Computed values

crystal; space group; system; method; result
C8H4N2S2; No. 14; at 1.5 GPa; rVV10; calculated minimum vertical band gap 2.707 eV
VZnGa2; No. 119; -; PET-MAD-S 1.6 (machine-learned potential); "c44 77.50 GPa; isotropic Poisson ratio (VRH) 0.213; polycrystalline longitudinal elastic wave velocity v_l 5.571 km/s; transverse elastic wave velocity in the polycrystal 3.363 km/s; Debye temperature from elastic constants 458.0 K"